Computed values

Measurements on HgGa2Se4 (I-4) find a band gap of 1.95 eV (defect chalcopyrite, 298 K). DD-r2SCANH with spin-orbit coupling predicts that defect chalcopyrite HgGa2Se4 [I-4] has a calculated band gap of 1.94 eV.
r²SCAN predicts that monoclinic ThMgCu₂Se₄ [Pm, No. 6] has a density of 6.26 g/cm³ and a cohesive energy of 4.32 eV/atom.
r2SCAN+rVV10 gives PbFCl-type calcium fluoride bromide [P4/nmm, No. 129] an energy of formation of -3.33 eV per atom.
r²SCAN gives rhombohedral Ni₂VP₂ [R-3m, No. 166] an energy of formation of -0.45 eV per atom.
r2SCAN+rVV10 predicts that rhombohedral Zr₂NaH₃O₃ [R3m, No. 160] has a lowest optical vibration of 93 cm⁻¹, a highest vibration at Γ, with the longitudinal shift of 1496 cm⁻¹ and a frequency of Na in step with its own copies of 150 cm⁻¹.
r²SCAN predicts that MoTc2C [R-3m] has an energy of formation of 0.05 eV per atom.
r2SCAN+rVV10 gives rhombohedral Rb₃P₂F₁₂I [R-3c, No. 167] a bulk modulus of 18 GPa.
r²SCAN predicts that half-Heusler IrTiSb (remark: without LO-TO splitting) has a top optical phonon of 229 cm⁻¹.
r²SCAN gives rhombohedral In₂Rh₃Se₂ [R-3m, No. 166] a calculated band gap of 0.00 eV.
GGA-PBE gives cubic AlReMoTi [F-43m, No. 216] an energy of formation of -0.08 eV per atom.
r²SCAN gives KNa2NbSbO2(PO4)3 [Cc] a net moment of 0.00 μB per atom.
r²SCAN gives cubic RhLaH₃ [Pm-3m, No. 221] an energy of formation of -0.63 eV per atom.
r2SCAN with the coupling to phonons gives CaSiH [Cmcm] a Sommerfeld coefficient γ in r2SCAN of 2.45 mJ/(mol K²).
at 0 K, r2SCAN predicts that hexagonal caesium tetrafluoroaluminate [P-62m, No. 189] has a largest clamped Pockels coefficient r of 1.48 pm/V, a clamped n³r in the best direction of 4.4 pm/V and a largest clamped n³r over the permittivity along the field of 0.77 pm/V.
r²SCAN gives CsH2AsO4 [Fdd2] a net moment of 0.00 μB per atom.
r2SCAN+rVV10 predicts that rhombohedral Pt₂GeSiSe₂ [R3, No. 146] has a greatest mass of either carrier in any direction of 0.50 mₑ.